DFT results

an added oxygen atom in amorphous Ta2N (in one cell, at the highest saddle of the easiest endless path, with nearby atoms Ta 1.92, Ta 1.97, Ta 2.03 Å away, without zero-point energy) was studied in PBEsol on rescaled r²SCAN geometries (remark: not checked against measurements; a most stable site has a host atom moved to another place, and a lower one may have been missed; for H in metallic glasses such barriers are mostly above the measured ones; a learned potential made the glass), where its diffusion barrier equals 1.87 eV. an extra H atom in amorphous Ti42Si8N50 (mean over cells, without zero-point energy) was studied in RPBE on rescaled r²SCAN geometries (remark: not checked against measurements; the glass itself settled at a site, which makes this unsure; for H in metallic glasses such barriers are mostly above the measured ones; a learned potential made the glass), where its diffusion barrier equals 1.69 eV. Within r²SCAN, an added chlorine atom in amorphous Ti37Al27C36 (in one cell, at the highest saddle of the easiest endless path, with nearby atoms Al 2.22, Al 2.26, Ti 2.35, Al 2.54 Å away, without zero-point energy) (remark: not checked against measurements; a site's energy may be too low, if the glass itself settled; a most stable site has a host atom moved to another place, and a lower one may have been missed; for H in metallic glasses such barriers are mostly above the measured ones; a learned potential made the glass) is found to have a diffusion barrier of 2.40 eV. Within PBEsol on rescaled r²SCAN geometries, an extra Cl atom in amorphous Ta36Si14N50 (in one cell, at the highest saddle of the easiest endless path, with nearby atoms Ta 2.25, N 2.30, Ta 2.31, Ta 2.45, N 2.53, Ta 2.79 Å away, without zero-point energy) (remark: not checked against measurements; a most stable site has a host atom moved to another place, and a lower one may have been missed; for H in metallic glasses such barriers are mostly above the measured ones; a learned potential made the glass) is found to have a diffusion barrier of 4.60 eV. Within PBEsol on rescaled r²SCAN geometries, an added oxygen atom in amorphous WSi2 (in one cell, at the highest saddle of the easiest endless path, with nearby atoms Si 1.71, Si 1.77, Si 1.96, W 2.58 Å away, without zero-point energy) (remark: not checked against measurements; the glass itself settled at a site, which makes this unsure; for H in metallic glasses such barriers are mostly above the measured ones; a learned potential made the glass) is found to have a diffusion barrier of 1.75 eV. Within r²SCAN, an extra O atom in amorphous Ti35Si22N43 (in one cell, at the highest saddle of the easiest endless path, with nearby atoms Si 1.70, Ti 1.98, Ti 2.09 Å away, without zero-point energy) (remark: not checked against measurements; a site's energy may be too low, if the glass itself settled; a most stable site has a host atom moved to another place, and a lower one may have been missed; for H in metallic glasses such barriers are mostly above the measured ones; a learned potential made the glass) is found to have a diffusion barrier of 1.98 eV. an extra F atom in amorphous Ti42Si8N50 (in one cell, at the highest saddle of the easiest endless path, with nearby atoms Si 1.71, Ti 2.23, Ti 2.40, Ti 2.42 Å away, without zero-point energy) was studied in RPBE on rescaled r²SCAN geometries (remark: not checked against measurements; a most stable site has a host atom moved to another place, and a lower one may have been missed; for H in metallic glasses such barriers are mostly above the measured ones; a learned potential made the glass), where its diffusion barrier equals 2.62 eV. Within r²SCAN, an added nitrogen atom in amorphous Ti37Al27C36 (in one cell, at the highest saddle of the easiest endless path, with nearby atoms Al 1.84, Ti 2.01, Al 2.08, Ti 2.47 Å away, without zero-point energy) (remark: not checked against measurements; the glass itself settled at a site, which makes this unsure; for H in metallic glasses such barriers are mostly above the measured ones; a learned potential made the glass) is found to have a diffusion barrier of 1.99 eV. an added hydrogen atom in amorphous W2N (in one cell, at the highest saddle of the easiest endless path, with nearby atoms W 1.88, W 1.91, W 2.01, W 2.36 Å away, without zero-point energy) was studied in r²SCAN (remark: not checked against measurements; the glass itself settled at a site, which makes this unsure; for H in metallic glasses such barriers are mostly above the measured ones; a learned potential made the glass), where its diffusion barrier equals 0.78 eV. an added fluorine atom in amorphous Ta4N5 (in one cell, at the highest saddle of the easiest endless path, with nearby atoms Ta 2.18, Ta 2.21, N 2.29, N 2.42, N 2.43 Å away, without zero-point energy) was studied in RPBE on rescaled r²SCAN geometries (remark: not checked against measurements; a most stable site has a host atom moved to another place, and a lower one may have been missed; for H in metallic glasses such barriers are mostly above the measured ones; a learned potential made the glass), where its diffusion barrier equals 3.44 eV. an added fluorine atom in amorphous Mo2C (in one cell, at the highest saddle of the easiest endless path, with nearby atoms Mo 2.04, Mo 2.06, Mo 2.24, Mo 2.36, Mo 2.49 Å away, without zero-point energy) was studied in PBEsol on rescaled r²SCAN geometries (remark: not checked against measurements; a most stable site has a host atom moved to another place, and a lower one may have been missed; an unconverged hop may be higher; for H in metallic glasses such barriers are mostly above the measured ones; a learned potential made the glass), where its diffusion barrier equals 1.78 eV. an extra Cl atom in amorphous Ti42Si8N50 (in one cell, at the highest saddle of the easiest endless path, with nearby atoms Si 2.08, Ti 2.35, Ti 2.67, Ti 2.73 Å away, without zero-point energy) was studied in RPBE on rescaled r²SCAN geometries (remark: not checked against measurements; the glass itself settled at a site, which makes this unsure; a site's energy may be too low, if the glass itself settled; the glass itself settled at a saddle, which makes this unsure; a most stable site has a host atom moved to another place, and a lower one may have been missed; for H in metallic glasses such barriers are mostly above the measured ones; a learned potential made the glass), where its diffusion barrier equals 3.47 eV. Within r²SCAN, an added nitrogen atom in amorphous Ta36Si14N50 (mean over cells, without zero-point energy) (remark: not checked against measurements; the glass itself settled at a site, which makes this unsure; a saddle's energy may be too low, if the glass itself settled; a cell of the glass isn't fully settled; exchange with the host's own atoms wasn't searched, and may be easier; for H in metallic glasses such barriers are mostly above the measured ones; a learned potential made the glass) is found to have a diffusion barrier of 2.86 eV. an added oxygen atom in amorphous TiN (mean over cells, without zero-point energy) was studied in r²SCAN (remark: not checked against measurements; a most stable site has a host atom moved to another place, and a lower one may have been missed; leaves out a cell with no converged saddle; for H in metallic glasses such barriers are mostly above the measured ones; a learned potential made the glass), where its diffusion barrier equals 3.47 eV. an added fluorine atom in amorphous WSi2 (in one cell, at the highest saddle of the easiest endless path, with nearby atoms Si 1.70, W 2.15, Si 2.49 Å away, without zero-point energy) was studied in RPBE on rescaled r²SCAN geometries (remark: not checked against measurements; a most stable site has a host atom moved to another place, and a lower one may have been missed; an unconverged hop may be higher; for H in metallic glasses such barriers are mostly above the measured ones; a learned potential made the glass), where its diffusion barrier equals 2.39 eV. an added fluorine atom in amorphous TiSi (in one cell, at the highest saddle of the easiest endless path, with nearby atoms Si 1.93, Ti 2.13, Ti 2.37, Ti 2.54 Å away, without zero-point energy) was studied in PBEsol on rescaled r²SCAN geometries (remark: not checked against measurements; a site's energy may be too low, if the glass itself settled; a most stable site has a host atom moved to another place, and a lower one may have been missed; for H in metallic glasses such barriers are mostly above the measured ones; a learned potential made the glass), where its diffusion barrier equals 2.02 eV.